Computed values

| Compound | Case | Method | Remark | Effective U for charge state -1 [eV] |
|---|---|---|---|---|
| interstitial O near the a-La<sub>2</sub>O<sub>3</sub>/a-SiO<sub>2</sub> interface | 2.7 Å inside amorphous La<sub>2</sub>O<sub>3</sub> from interface 1, 2×La + 1×O bonding in charge state 0, 3×La + 1×Si in charge state -2 | HSE06 hybrid DFT | one site in one model; includes a wider rearrangement of the stack; the defect moves or rebonds away from this site; not converged with the cell's size; this method missed its lab check | -0.72 |